Calculated properties

When Al$_\text{Pt}$ (next to 1 Au, 10 Pt and 1 Sn) in Pt$_4$AuSn (space group P2$_1$/m, monoclinic) (1 out of 16) is calculated with r²SCAN, the density of states within about 0.4 eV of the Fermi level is 0.427 states/eV per atom.